According to r2SCAN, MnNi5Te (space group P4/mmm, #123) has a mean interband ε2 from 800 to 2500 nm of 58.
At the r2SCAN level, MgZnS2 (space group P3m1) shows a shear modulus of 25.8 GPa, a Young's modulus of 68.6 GPa, a Poisson ratio of 0.33, a density of 3.02 g/cm³, a hydrostatic bulk modulus of 67.5 GPa and a universal anisotropy index of 0.20.